DFT results

compound & case & theory & mean d_Si-N to the surface prior to the kick [Å] & Bader charge on the kicked Si atom before the kick [e] & average net atomic charge (Bader) per N atom bonded to it before the recoil is applied [e] \\
\hline
rearranged form of bare β-Si3N4(0001) & recoil ejection of Si from the surface, kick 50° from the outward normal at a random open azimuth to the Si atom, which has 3 Si-N bonds to the surface and lies 0.66 Å below the highest atom, 1.50 nm² cell at 0 K & r2SCAN & 1.70 & 2.90 & -2.22 \\